Within SevenNet-0 (machine-learned potential), tristrontium aluminate (Sr3Al2O6) (space group I4/mmm, No. 139) is found to have a lowest Γ-point phonon frequency excluding acoustic modes (imaginary reported as negative) of 93.22 cm-1.

NiPd2Sn (space group P4/nmm, No. 129) was studied in HSE06, where its lowest Γ-point phonon frequency excluding acoustic modes (imaginary reported as negative) equals 87.36 cm-1.

Cd5Sr2Zn3 (space group P-4m2, No. 115) was studied in PET-MAD-S 1.6 (machine-learned potential), where its lowest Γ-point phonon frequency excluding acoustic modes (imaginary reported as negative) equals 43.20 cm-1.

Within PBEsol, CdHgSSe (space group P3m1, No. 156) (ε_biax = -1.6% in the (0001) plane) is found to have a lowest Γ-point phonon frequency excluding acoustic modes (imaginary reported as negative) of 27.14 cm-1.

PuIn2 (space group P6/mmm) was studied in SevenNet-l3i5 (machine-learned potential) (remark: not the ground state), where its lowest Γ-point phonon frequency excluding acoustic modes (imaginary reported as negative) equals -41.23 cm-1.

BaMg2O7Si2 (space group C2/c, No. 15) (ε_biax = +1.5% in the (001) plane) was studied in PET-MAD-S 1.6 (machine-learned potential), where its lowest Γ-point phonon frequency excluding acoustic modes (imaginary reported as negative) equals 53.38 cm-1.

Within PET-OMat-S (machine-learned potential), MgPb2SSe2 (space group Cmc2_1, No. 36) is found to have a lowest Γ-point phonon frequency excluding acoustic modes (imaginary reported as negative) of 32.16 cm-1.

C6H12N2S4 (space group P-1) (at 1 GPa) was studied in r²SCAN+D3(BJ), where its lowest Γ-point phonon frequency excluding acoustic modes (imaginary reported as negative) equals 78.01 cm-1.

Within SevenNet-0 (machine-learned potential), CuH4Sr (space group I4/mcm, No. 140) is found to have a lowest Γ-point phonon frequency excluding acoustic modes (imaginary reported as negative) of -304.5 cm-1.

C2NbTa (space group P-6m2, No. 187) (pressure: 10 GPa) was studied in r²SCAN, where its lowest Γ-point phonon frequency excluding acoustic modes (imaginary reported as negative) equals 164.7 cm-1.

Within r²SCAN, AlFeMnRu (space group F-43m, No. 216) (remark: not the ground state; doubtful) is found to have a lowest Γ-point phonon frequency excluding acoustic modes (imaginary reported as negative) of 149.4 cm-1.

Within PBEsol, CoGa6La (space group P4/mmm, No. 123) is found to have a lowest Γ-point phonon frequency excluding acoustic modes (imaginary reported as negative) of 70.20 cm-1.